Calculated properties

We ran r2SCAN on r2SCAN+rVV10 geometries on an O atom (bonded to C; accepting an H bond from O) of intact adsorbed acetylacetone (enol) on hydroxylated w-ZnO(0001) with a bridging OH coverage of 5.6 nm⁻² (adsorption density 0.92 nm⁻²) (remark: the slab has an unscreened polarization field; at best metastable, as a reacted form is lower; a bond of the surface opens) and found that its ground-state Bader charge of O is -1.24 e, its O Bader charge (core-hole state, incl. hole charge) is -0.74 e and its adsorbate's uptake of Bader electrons in response to core ionisation (overstates the charge transfer) is 0.26.
We ran r2SCAN-D4/SMD//B3LYP-D4 on HF-induced splitting of SiF₃-OSi(OH)₃ (SiO₂ model cluster) at its Si–O bond under aqueous conditions (with 1 more explicit water and 1 M etchant, adduct-forming associative path) (remark: this method missed its lab check; rough, as its top isn't a saddle) and found that its ΔG‡ at 25 °C (maximum rise in G from the reactants or any prior minimum) is 33.8 kJ mol⁻¹ and its log10 of the reaction rate per bond in 1/s from the Eyring equation at 25 °C with 1 M etchant is 6.9.
We ran r2SCAN+rVV10 on a shorted capacitor of wurtzite Al0.67Sc0.33N (0001) between Mo(110) electrodes (8 cation planes thick, ordered alloy with zigzag chains of the rarer cation, bcc Mo strained to fit the film, abrupt single-domain model, with 1/3 N removed and 1/3 O added for each outermost cation at its top interface, polarized away from the top interface) (remark: not checked against measurements) and found that its out-of-plane E-field in the film (negative if depolarizing) is 2.1 MV/cm.
When gaseous Mo(CO)4(PH3) (name: tetracarbonyl(phosphine)molybdenum) is calculated with binary-encounter-Bethe (BEB) theory on G0W0 levels//ωB97X-D3(BJ) (remark: not checked against measurements), the electron-impact ionization rate constant (Maxwellian EEDF, Te = 2 eV) is 1.3e-15 m³/s, the electron-impact ionization rate constant (Maxwellian EEDF, Te = 3 eV) is 7.4e-15 m³/s, the electron-impact ionization rate constant (Maxwellian EEDF, Te = 5 eV) is 3.7e-14 m³/s and the electron-impact ionization rate constant (Maxwellian EEDF, Te = 10 eV) is 1.7e-13 m³/s.
When the reaction Ru(C6H6)(chd)* → Ru(cyclo[CH2CHCHCHCHCH])(C6H6)* + H* on Ru(10-11) (chd: 1,3-cyclohexadiene) is calculated with harmonic transition-state theory on r2SCAN+rVV10//rev-vdW-DF2 (remark: the same calculation in rev-vdW-DF2 missed its lab check on barriers; an adsorbate's ring lies on the surface, and has nearly left its metal), the log₁₀(k_−1/s⁻¹), reverse step, per site with θ = 1 for each reacting adsorbate, T = 300 °C is -27.9.
We ran r²SCAN on hydrogen interstitial defect in a-In-Zn-O, In/Zn = 1/3 (remark: a learned potential made the glass; not checked against measurements) and found that its site-to-site standard deviation of the minimum single-hop proton migration barrier to another O, q = +1 is 0.17 eV.
We ran r²SCAN on a Zn atom (bonded to 4 O; 2.28 Å from the defect) at interstitial H (charge -1; as a hydroxyl; nearest metals Zn at 2.3 Å, Zn at 2.3 Å, Zn at 2.6 Å, Zn at 2.7 Å and In at 2.8 Å) in amorphous In-Ga-Zn oxide (In:Ga:Zn = 1:3:6) (remark: not checked against measurements; a learned potential made the glass; metals trap two of the electrons, and in HSE06 such forms are almost never as stable as charge +1; without the cell's charged background, about 0.2 eV higher per unit of positive charge; with the core hole its sign may differ) and found that its Zn 1s BE shift (initial state only) vs. mean Zn BE of the defect-free film is 0.17 eV and its initial-state zinc 1s core-electron binding energy minus that of the same atom without the defect is 0.14 eV.
When a C atom (bonded to 1 C at 1.51 Å and 3 Si at 1.94 to 1.98 Å; bonded to the added C; 1.1 Å into the 4H-SiC from the interface) at interstitial C (charge +1; spin moment 1 μB; 0.9 Å into the 4H-SiC from the interface) in a stack of SiO₂ layer on the 4H-SiC(11̄00) surface is calculated with r2SCAN ΔSCF on HSE06 geometries (remark: atoms' shifts narrowly missed their lab check; one small model of the interface; the mean of any spin-split line; includes a wider rearrangement of the stack; atoms move off their sites), the C 1s binding energy shift with respect to the average in the interior of defect-free 4H-SiC is 1.67 eV.
We ran r2SCAN+rVV10//rev-vdW-DF2 on ZrI₄* + SiI₃* → ZrI₃* + SiI₄* on the Si-terminated ZrSi₂(021) surface, Miller indices referred to axes c < a < b (remark: this method puts whole depositions too far uphill) and found that its reaction energy at infinite separation of the adsorbed species is 0.46 eV.
When the reaction Al-N + HCl → Al-Cl + H-N of one molecule with one Al-N bond in non-crystalline Al₃O₃N (attack at Al bearing 2 O and 2 N, at one 1.87 Å bond selected for a low-energy TS, leaving N attached to 4 Al with its other bonds at 82°, 110° and 156° to this one) is calculated with PBE0-D3(BJ) on r2SCAN+rVV10 geometries (remark: a learned potential made the glass; the molecule falls apart with no barrier), the calculated HOMO–LUMO gap of the product cell at Γ is 5.45 eV.
We ran r2SCAN+rVV10 on the band of the B-H stretch of BH3 bonded to Si (the higher in wavenumber of 2 such; one mode per cell) at the reacting site after the step B2H6(g) → BH3* + BH3(g) (at two neighbouring top atoms (bare Si and bare Si)) on otherwise H-passivated (111) surface of Si (computational cell 1.2 nm² in area) (remark: the product may have lower forms) and found that its vibrational frequency in the harmonic approximation is 2450 cm^-1, its band position with Morse anharmonic correction is 2345 cm^-1 and its vibrational wavenumber in the harmonic approximation with hydrogen exchanged for deuterium is 1786 cm^-1.
We ran PBE0-D3(BJ) on r2SCAN+rVV10 geometries on the reaction W-O + H2O → W-OH + H-O of one molecule with one W-O bond in non-crystalline WO₃ (one representative site, d(W–O) = 1.83 Å, ∠W–O–W = 112°, attacked W bound to 6 O, leaving O to 2 W) (remark: the same calculation in r2SCAN+rVV10 missed its lab check on reaction energies; a learned potential made the glass; its cells are open ones, with large voids; the search is unsure in glasses with a metal; the attacked bond doesn't fully break) and found that its reaction energy ΔE referenced to the isolated molecule and the bare glass, negative if favorable is 0.06 eV.
When polar orthorhombic (Pca21) HfO2 with Sc on 12.5% of the cation sites and compensating vacancies on 3.12% of the O sites ((001) film at -2% biaxial strain, one quasi-random Hf28Sc4O62 cell, uniform polarization reversal with oxygen crossing the cation planes, through Pbcm) is calculated with r²SCAN (remark: the same calculation in r2SCAN+rVV10 missed its lab check; includes an atom's hop to another site; real films switch at far lower fields), the intrinsic switching field from the maximum slope of the energy path, forward is 17.5 MV/cm and the ideal coercive field from the steepest point of the switching energy profile, backward is 17.5 MV/cm.
We ran r2SCAN+rVV10 on the short-circuited Ir/o-Hf₀.₅Zr₀.₅O₂/Ir heterostructure (polar Pca2_1 phase, all layers (111)-oriented) (6 cation planes thick, ordered alloy, fcc Ir strained to fit the film, abrupt single-domain model, polarization counted from cubic fluorite, with 1/2 H added for each outermost cation at its top interface, polarized away from the top interface, at the interface that the polarization points toward) (remark: not checked against measurements) and found that its height of the first electrode layer above the film's outermost cations is 2.77 Å, its corrugation of the electrode plane nearest the film is 0.15 Å, its Q_Bader/A of the electrode's nearer half is -1.35 e/nm², its average Bader charge per O atom in the film's outermost O layer is -1.24 e and its maximum height of the film's O atoms above its outermost cation plane is 0.79 Å.
We ran HSE06 on a Ge vacancy near the interface of pseudomorphic Ge on Si(001) (8.0 Å into the Ge from interface 1, at a site bonded to 4 Ge) (remark: one site in one model; this method missed its lab check) and found that its one third of the trace of the 73Ge hyperfine tensor A, atom with the most spin, charge state -1 is -217.5 MHz.
We ran r2SCAN+rVV10+SOC on OH on S's site in free-standing monolayer GeS (puckered) (remark: such values missed their lab check) and found that its (+/0) CTL above the VBM is 0.89 eV, its (+/0) CTL below the CBM is 1.07 eV, its ε(+1/0) − E_vac is -4.45 eV, its (0/-) CTL above the VBM is 1.36 eV, its (0/-) CTL below the CBM is 0.60 eV and its ε(0/-1) − E_vac is -3.98 eV.
We ran harmonic transition-state theory on rev-vdW-DF2 on the reaction SiH₃Cl* → SiH₃* + Cl* on Ru/Si-terminated CsCl-type RuSi(110) with 16.5 Ru per nm² preadsorbed (slab area 0.97 × 10⁻¹⁴ cm² per cell) (remark: this method missed its lab check on clean surfaces' barriers; the surface itself rearranges; the program warned about an electronic state; only an estimate, as no saddle converged; may be too fast, as any rise to the separated fragments isn't counted; a reactant or product has no intact minimum) and found that its log₁₀(k_−1/s⁻¹), reverse step, per site with θ = 1 for each reacting adsorbate, T = 300 °C is -14.1.
When a N substitutional on O (NO) in bixbyite yttrium(III) oxide (charge +2, C1 symmetry, atom: the defect's N, with 1 O and 3 Y as neighbours) is calculated with r²SCAN, the highest local vibrational mode (LVM) frequency with only this atom allowed to move is 771 cm^-1, the second-highest vibrational wavenumber from the single-atom partial Hessian (all other atoms frozen) is 415 cm^-1 and the single-atom vibrational frequency in the softest direction with all other atoms frozen is 239 cm^-1.
When a Mo vacancy defect (VMo) in MoSi₂ (moly disilicide) [No. 139] is calculated with GGA-PBEsol (remark: the same calculation in r2SCAN missed its lab check on diffusion in compounds; a lower path may exist; uses lower magnetic states in which it wasn't relaxed), the Em in the basal plane is 5.58 eV and the migration barrier along c is 7.28 eV.
We ran r2SCAN+rVV10//rev-vdW-DF2 on Mo(N(CH3)2)4 adsorbed on Mo(321) precovered with 5.4 CH3 per nm² (slab area 1.67 × 10⁻¹⁴ cm² per cell) (remark: the same calculation in rev-vdW-DF2 missed its lab check on clean surfaces; the layer rearranges into a higher form than its reference, and a lower one may exist; the search may have missed a lower arrangement of the layer) and found that its adsorption energy E_ads (negative = bound) is -2.56 eV.
When a surface Ga atom (bonded to 3 N, and to Cl of the adsorbate; level with the adsorbate-free surface's top heavy atom; one of 2 alike) beside intact adsorbed ZrCl4 on clean (101̄0)-oriented GaN surface (adsorption density 1.01 nm⁻²) is calculated with r2SCAN on r2SCAN+rVV10 geometries, the ground-state Bader charge of Ga is 1.59 e and the Ga Bader charge (core-hole state, incl. hole charge) is 1.88 e.
We ran PBEsol (partly with r2SCAN force constants) + T-matrix and Boltzmann transport on a B substitutional on Ga (BGa) in corundum-type gallia (defect charge +4, B in a relaxed off-site position, scattering by free carriers excluded, 1e20 defects per cm³, mean over crystal directions) (remark: the same calculation in r2SCAN missed its lab check on dopants that give free carriers; the defect's scattering is probably a little low; rough, as an atom is too loosely held to be harmonic) and found that its kL (T = 300 K, boundary scattering length 20 nm) is 4.46 W/m-K, its kL (T = 300 K, boundary scattering length 100 nm) is 5.85 W/m-K and its kL (T = 300 K, boundary scattering length 1000 nm) is 7.46 W/m-K.
We ran r²SCAN on an O atom (bonded to 2 In and 2 Zn; 3.89 Å from the defect) at an O vacancy holding one H (charge +1; as H on metal; the missing O was bonded to 3 In and 1 Zn; nearest metals In at 2.1 Å, In at 2.2 Å, In at 2.5 Å, Zn at 2.7 Å and In at 3.6 Å) in amorphous indium zinc oxide with an atomic In:Zn ratio of 2:1 (remark: not checked against measurements; a learned potential made the glass; includes a lasting rearrangement of the glass; without the cell's charged background, about 0.2 eV higher per unit of positive charge; with the core hole its sign may differ) and found that its O 1s BE shift (initial state only) vs. mean O BE of the defect-free film is 0.40 eV and its initial-state oxygen 1s core-electron binding energy minus that of the same atom without the defect is -0.06 eV.
We ran RPBE-D3//r2SCAN+rVV10 on Zr(NEtMe)4 adsorbed on chlorinated rutile TiO2(110), with 2.6 terminal Cl and 2.6 bridging Cl per nm² (coverage 0.44 per nm², intact) (remark: not checked against measurements; its spin isn't that in which it was relaxed; the gap nearly closes, so it's sensitive to the cell and method; depends on the slab's thickness) and found that its adsorption energy (negative if bound) is -1.49 eV.
When gaseous GaH3(OMe2) (name: (dimethyl ether)trihydridogallium) is calculated with binary-encounter-Bethe (BEB) theory on G0W0 levels//ωB97X-D3(BJ) (remark: not checked against measurements), the electron-impact ionization rate constant (Maxwellian EEDF, Te = 2 eV) is 2.8e-16 m³/s, the electron-impact ionization rate constant (Maxwellian EEDF, Te = 3 eV) is 2.3e-15 m³/s, the electron-impact ionization rate constant (Maxwellian EEDF, Te = 5 eV) is 1.5e-14 m³/s and the electron-impact ionization rate constant (Maxwellian EEDF, Te = 10 eV) is 8.1e-14 m³/s.
When an O atom (bonded to 3 In and 1 Ga; 3.17 Å from the defect) at an O vacancy holding two H (charge +2; as one H on metal and a hydroxyl; the missing O was bonded to 2 In and 2 Zn; nearest metals In at 1.9 Å, Zn at 2.1 Å, Zn at 2.2 Å, In at 2.6 Å and Zn at 3.7 Å) in In-Ga-Zn oxide (amorphous, 5:1:3 metal atomic ratio) is calculated with HSE06 on r2SCAN geometries (remark: such values missed their lab check; a learned potential made the glass), the ¹⁷O NMR quadrupolar coupling parameter C_Q is -1.39 MHz.
We ran RPBE on rescaled r2SCAN geometries on a substrate-free layer, 0.62 nm thick, parallel to the (111) plane of Cu (copper) [No. 225] (3-atomic-layer slab, ordered O adsorption on the top side at a coverage of 9 × 10¹⁴ atoms/cm², conduction along [12̄1] at 300 K) (remark: not checked against measurements; functionals differ widely on its moments) and found that its (σ/τ)/(σ/τ)_bulk at equal constant τ is 0.364.
When the reaction HCl(g) → Cl(surface) + 1/2 H2(g) on initially clean Pd(111) after adsorption of 3.8 Cl atoms per nm² (periodic surface cell, 0.79 nm² in area) is calculated with RPBE//r2SCAN+rVV10 (remark: r2SCAN+rVV10 missed its lab check; its electronic state is in doubt; r2SCAN+rVV10's magnetism here may be an artefact), the integral reaction energy at this coverage, averaged from zero coverage is -0.37 eV.
We ran GGA-PBEsol on monolayer GaInSeTe₂ in the α-In₂Se₃ structure (bottom to top: Te-Ga-Se-In-Te) (reversed form (fourfold metal above) on the polar form's lattice, polar form being the one with its fourfold metal below) (remark: not checked against measurements) and found that its electrostatic potential offset of the upper vacuum from the lower vacuum is 0.808 V.
We ran HSE06 on Mn on Si's site in 3C-SiC [F-43m] (3C polytype, charge -2, spin 5/2, about Td symmetry, nucleus: C with 3 Si at 1.82 Å and 1 Mn at 2.06 Å, 2.06 Å from the atom with the most spin, mean of 4 alike) and found that its carbon-13 contact hyperfine coupling is -6.89 MHz, its ¹³C anisotropic hyperfine parameter b (A∥ = a + 2b) is 1.07 MHz, its atomic spin population (Voronoi partitioning) is 0.036 electrons, its site-projected net spin of s character (PAW sphere) is -0.005 electrons and its site-projected net spin of p character (PAW sphere) is -0.008 electrons.
We ran r2SCAN on HSE06 geometries on a Cd substitutional on Al (CdAl) in AlN (aluminium nitride) (charge 0, spin 1/2, about C3v symmetry, nucleus: Cd with 4 N at 2.12 to 2.26 Å, part of the defect, 2.26 Å from the atom with the most spin) (remark: the isotropic part lacks core polarization) and found that its ¹¹¹Cd isotropic hyperfine coupling constant is 326 MHz and its ¹¹¹Cd dipolar hyperfine constant A_dip (A∥ = A_iso + 2A_dip) is -53.1 MHz.
We ran r²SCAN on Al on Zr's site next to C on O's site in monoclinic ZrO2 [P21/c] (in its lowest form at each charge) (remark: not checked against measurements) and found that its lowest eigenvalue of the elastic dipole tensor in charge state +1, with the Fermi level at the VBM (positive for lattice expansion) is -7.7 eV, its second-largest principal value of the elastic dipole tensor Pij at q = +1 with the Fermi level at the valence band edge (positive sign for expansion) is -2.7 eV and its most positive principal value of the elastic dipole tensor for charge state +1, Fermi level pinned at the VBM (positive for an expansive defect) is 8.2 eV.